compound, case, method, remark, result
(111) surface of TiN with a full oxygen overlayer where the next nitrogen layer would lie and hydrogen on every third oxygen atom, "F atom (in F4S, which has no bond to the surface; bonded to S; one of 2 alike) of reacted SF6 (split into F4S (with no bond to the surface) and 2 × F (on Ti)), surface coverage 1.08 nm⁻²", RPBE ΔSCF on r2SCAN+rVV10 geometries, "its lab check passed, but had no case like this; an idealized termination; other products may be lower; a charge-transfer final state, so the main line may lie higher", "core-level F 1s binding energy (from the Fermi level, calibrated to one measured line) 687.29 eV"
amorphous phase of InGaZnO4 (3 K/ps quench), "In atom (with a share of the trapped electrons; neighbours O at 2.09, 2.18, 2.23 and 2.28 Å; nearest metal Zn at 2.81 Å; 1.86 Å from the defect) at an O vacancy (charge 0; the missing O was bonded to 2 In and 1 Zn; nearest metals Zn at 1.6 Å, In at 1.9 Å, In at 1.9 Å, Ga at 3.3 Å and Zn at 3.6 Å)", HSE06 on r2SCAN geometries, "such values missed their lab check, which had only other elements; a learned potential made the glass", quadrupole coupling C_Q of ¹¹⁵In 140 MHz; field-gradient asymmetry η 0.83
amorphous In-Ga-Zn oxide (In:Ga:Zn = 5:1:3), "In atom (bonded to 5 O; 3.90 Å from the defect) at interstitial H (charge -1; as a hydroxyl; nearest metals Zn at 2.6 Å, In at 2.6 Å, Zn at 3.0 Å, In at 3.0 Å and In at 3.2 Å)", r²SCAN, "such values missed their lab check, which had only other elements; a learned potential made the glass; it may ionize in a larger cell; metals trap two of the electrons, and in HSE06 such forms are almost never as stable as charge +1; includes a lasting rearrangement of the glass", quadrupole coupling C_Q of ¹¹⁵In 250 MHz; field-gradient asymmetry η 0.28
methylated amorphous SiO2 with 2.8 × 10¹⁴ Si-CH3/cm² and 1.4 × 10¹⁴ OH/cm² (SiOCH model), "thiophene adsorbed, 1.45 nm² periodic slab model", HSE06-D3(BJ)//r2SCAN+rVV10, not checked against measurements; one patch of a glass that a learned potential made; the slab may have a lower form, molecular adsorption energy (negative if bound) -0.68 eV